crystal	space group	method	electron effective mass m* [mₑ]
Rb$_{4}$GaBr$_{7}$	C2	r2SCAN+rVV10	1.30
Ba$_{3}$Sb$_{2}$O$_{6}$	C2/m	r2SCAN meta-GGA	0.41
CaVO(AsO$_{4}$)	P2$_{1}$	r2SCAN meta-GGA	1.70
RbKAgCl3	P21/m	r2SCAN+rVV10	0.77
Y$_{5}$O$_{4}$F$_{7}$	C2	r2SCAN meta-GGA	2.20
AgCl$_{2}$F$_{2}$	P4/mbm	r2SCAN+rVV10	2.70
VSe2F5	P-1	r2SCAN+U+rVV10	0.65
BiInCl$_{4}$	C2/c	r2SCAN+rVV10	1.00
BaHg$_{2}$TcF$_{8}$	P$\bar{1}$	r2SCAN meta-GGA	32.00
Be$_2$MgBaF$_8$	C2/m, #12	r2SCAN meta-GGA	0.62
AgCr(SeO$_{3}$)$_{2}$	Pna2$_{1}$	r2SCAN+U	1.10
NaScSeS	R3m	r2SCAN meta-GGA	0.75
Cs$_{3}$MgMn$_{2}$Cl$_{9}$	R3m	r2SCAN+U+rVV10	16.00
RbK₂TiCl₆	P1	r2SCAN+U+rVV10	24.00
Tl$_{2}$DyScS$_{4}$	P2/m	r2SCAN meta-GGA	0.79
YAgS$_{2}$	I4$_{1}$md	r2SCAN meta-GGA	0.29
Mg2FeWO6	P21/c	r2SCAN+U	2.70
Rb$_{2}$ScSi$_{4}$O$_{10}$F	I4/m	r2SCAN meta-GGA	0.52
LiCrMo$_{2}$O$_{8}$	P$\bar{1}$	r2SCAN+U	5.30
orthorhombic perovskite SrZrO$_{3}$	Pnma	r2SCAN meta-GGA	0.81
C$_{13}$H$_{18}$BrNO$_{2}$	P$\bar{1}$	r2SCAN+rVV10	4.80
Ba4ZrN4	P-1	r2SCAN meta-GGA	0.80
C$_{17}$H$_{13}$ClO$_{6}$	P$\bar{1}$	r2SCAN+rVV10	5.90
Cs$_{3}$AcNb$_{2}$O$_{8}$	P$\bar{3}$m1	r2SCAN meta-GGA	1.00